Computed values

rev-vdW-DF2 gives RuO<sub>4</sub> on O-precovered Ru(10-15) (8.9 O/nm²) (1.35 nm² cell) (remark: the layer rearranges into a higher form than its reference, and a lower one may exist; the search may have missed a lower arrangement of the layer) a shortest bond from adsorbate Ru to surface Ru of 2.63 Å, a shortest bond from adsorbate O to surface Ru of 1.87 Å and a longest Ru-O bond length within the adsorbate of 2.07 Å.